Computed values

* alpha-Al2O3 [R-3c], C on O's site, charge -1, spin 1/2, about C2 symmetry, nucleus: Al with 1 C at 1.88 Å and 5 O at 1.88 to 2.06 Å, 1.88 Å from the atom with the most spin, mean of 2 alike: PBEsol on HSE06 geometries e²qQ/h of ²⁷Al -15.1 MHz, spin density integrated over the atom's Voronoi cell 0.018 electrons
* wurtzite AlN [P63mc], As on Al's site, charge -1, spin 1/2, about Cs symmetry, nucleus: Al with 4 N at 1.88 to 1.90 Å, 5.07 Å from the atom with the most spin, mean of 2 alike: r2SCAN on HSE06 geometries (remark: this charge is never the stable one) e²qQ/h of ²⁷Al 1.60 MHz, spin density integrated over the atom's Voronoi cell 0.004 electrons